Simulation summary

TiFe<sub>12</sub> (space group I4/mmm) / r2SCAN / average Bader volume of Ti 11.6 Å³ / average Bader volume of Fe 12.7 Å³